First-principles data

Task: estimate the HSEsol result for a neutral V vacancy in V2MoGe6 (space group C222) (36-atom cell).
Answer: density of states N(E) averaged over approximately EF ± 0.4 eV 0.317 states/eV per atom

Q: What does r2SCAN give for a neutral As vacancy (site 1 of 2) in In3N2As (space group Cm) (36-atom cell)?
A: The density of states N(E) averaged over approximately EF ± 0.4 eV is 0.105 states/eV per atom.

Q: What does TM give for AlB3N3P (space group Imm2)?
A: The density of states N(E) averaged over approximately EF ± 0.4 eV is 0.167 states/eV per atom.

Q: What does r²SCAN+D3(BJ) give for Ca2Pt3PdZn4 (space group P-4m2)?
A: The density of states N(E) averaged over approximately EF ± 0.4 eV is 0.299 states/eV per atom.

Task: estimate the HISS result for Nb substituting for Zr in Hf2ZrC2 (space group R-3m) (1 in 7).
Answer: density of states N(E) averaged over approximately EF ± 0.4 eV 0.379 states/eV per atom

Task: estimate the optB88-vdW result for Co substituting for Al in Pt3Al (space group P4/mbm) (1 in 8).
Answer: density of states N(E) averaged over approximately EF ± 0.4 eV 0.694 states/eV per atom, electron spin polarization in an energy window around EF -15.47 % and largest local magnetic moment (spin contribution) 2.120 Bohr magnetons

Task: estimate the r²SCAN+rVV10 result for Ni6 Ti1 Zn1 (space group P4/mmm).
Answer: density of states N(E) averaged over approximately EF ± 0.4 eV 0.620 states/eV per atom, electron spin polarization in an energy window around EF -52.45 % and largest local magnetic moment (spin contribution) 0.298 Bohr magnetons

Task: estimate the TM result for Ti substituting for Pd in Pd2B (space group Pnnm) (1 in 16).
Answer: density of states N(E) averaged over approximately EF ± 0.4 eV 0.335 states/eV per atom